Calculated properties

* zinc oxide, molybdenum replacing zinc, defect conc. 1E20/cm3, q = +2, 2 unpaired e⁻, directional avg., excl. free-carrier scattering: r2SCAN + T-matrix and Boltzmann transport (remark: this method missed its lab check on dopants that give free carriers; the defect's scattering is probably a little low; leaves out scattering by the defect's spin or reorientation; rough, as an atom is too loosely held to be harmonic; its structure depends on the supercell's size) lattice thermal conductivity at 300 K (with only the defect's force-constant change) 26.9 W/(m K)
* silicon carbide in #186, As_Si at an a-type edge threading dislocation, 4H polytype, b = 1/3⟨11-20⟩, line direction [0001], slip plane (1-100), lowest-energy core found, defect spacing 10.1 Å along the line: r2SCAN distance from As to its nearest atom (at the core, charge 0) 1.92 Å, Löwdin charge of As (at the core, charge 0) 0.72 e, Hirshfeld moment of As (at the core, charge 0) 0.03 μB, distance of its best site from the core's centre (charge 0) 1.1 Å, excess Voronoi volume of its best site in the clean core (charge 0) 36.3 %
* Si–O bond breaking in SiF$_{3}$-OSn(OH)$_{3}$ (a cluster representing tin silicate) via H$_{3}$O⁺-assisted hydrolysis in water, 3 extra explicit H2O, [etchant] = 1 M, associative pathway: PBE0-D3(BJ)/SMD//B3LYP-D4 (remark: this method missed its lab check; a structure keeps a stray imaginary mode; includes the metal's uptake of water; the metal may hold too few waters; forms with a further bridge, which can be much lower, were left out) Gibbs energy of the second transition state relative to the separated reactants (2 H transfers, 25 °C) 17.7 kJ/mol
* clean W(110), C atom (bonded to 3 H and C; 4.2 Å above the adsorbate-free surface's top heavy atom) of intact adsorbed ZnEt2, θ = 0.88 nm⁻²: PBEsol ΔSCF on r2SCAN+rVV10 geometries (remark: its lab check passed, but had no case like this; at best metastable, as a reacted form is lower; a charge-transfer final state, so the main line may lie higher) core-level C 1s binding energy (from the Fermi level, calibrated to one measured line) 284.32 eV
* non-crystalline Hf$_{2}$Si$_{2}$O$_{5}$N$_{2}$, reaction Hf-O + H2 → Hf-H + H-O of one molecule with one Hf-O bond, single representative site, Hf-O length 2.33 Å, attacked Hf coordination 5 O + 2 N, leaving O coordination 1 Si + 2 Hf, angles at O of 87 and 108 deg to the bond: r2SCAN+rVV10 (remark: a learned potential made the glass; other bonds change too; the attacked bond doesn't fully break) zero-point correction to the reaction energy (from the free gas and the empty glass) 0.27 eV
* the reaction SiH2Cl2* → SiH2Cl* + Cl* on Si-terminated TaSi2(10-12) precovered with 7.9 CH3O per nm², 1.53 nm² cell: rev-vdW-DF2 (remark: the layer has a lower arrangement that the search missed; the saddle has no imaginary mode on a rigid slab; the surface itself rearranges; counts from the reactant's rearranged layer; the top may be too high, as its layer is in a higher form than the reactant's; the search may have missed a lower arrangement of the layer; may include a further rebuilding of the surface; a lower path, on which other bonds change too, may exist; the barrier may be too low, as DFT didn't follow the whole path) Cl-Si distance in the transition state (breaking bond) 3.01 Å, net Bader charge on the adsorbate in the transition state -1.14 e, zero-point correction to the forward barrier -0.04 eV
* MoOCl$_{4}$/m-HfO$_{2}$(-111) (clean surface), 0.76 intact molecules per nm²: RPA@PBEsol//r2SCAN+rVV10 (remark: not checked against measurements) adsorption energy (negative if bound) -2.96 eV
* amorphous gallium-zinc oxide (1:5 Ga:Zn), Ga atom (neighbours O at 1.86, 1.91 and 1.93 Å; nearest metal Zn at 3.02 Å; 1.8 Å from the defect) with the most spin in its sphere at an O vacancy holding one H (charge 0; as H on metal; the missing O was bonded to 1 Ga and 2 Zn; nearest metals Ga at 1.8 Å, Zn at 1.9 Å, Zn at 1.9 Å, Zn at 3.2 Å and Zn at 3.3 Å): r2SCAN (remark: not checked against measurements; a learned potential made the glass; it may ionize in a larger cell; this method's Ga and In couplings were 30 to 70% too small in two measured radicals; the isotropic part lacks core polarization; this form is never the stable one in HSE06) isotropic ⁶⁹Ga hyperfine coupling 3368 MHz, principal ⁶⁹Ga hyperfine value (smallest in size) 3300 MHz, principal ⁶⁹Ga hyperfine value (middle in size) 3302 MHz, principal ⁶⁹Ga hyperfine value (largest in size) 3501 MHz